Computed values

According to r2SCAN meta-GGA, Ag1 F5 Mg1 (C2/c) has a mass that the first step gives off as F2 of 2.9 %.

At the r²SCAN+U level, Co1 F4 Rb1 (P4/mmm) shows a mass that the first step gives off as F2 of 8.6 %.

At the r2SCAN meta-GGA level, Ag1 Cs1 F6 Rb1 (I4̄m2) shows a mass that the first step gives off as F2 of 2.9 %.

At the r2SCAN meta-GGA level, Ag1 Ca2 F7 (P1̄) shows a mass that the first step gives off as F2 of 5.9 %.

At the r2SCAN meta-GGA level, Ag1 Ca1 F4 (I4/mcm) shows a mass that the first step gives off as F2 of 5.7 %.

At the r2SCAN meta-GGA level, Ag3 F8 (C2/m) shows a mass that the first step gives off as F2 of 2.2 %.

At the r²SCAN+rVV10 level, F8 Pb1 Zr1 (I4̄m2) shows a mass that the first step gives off as F2 of 4.2 %.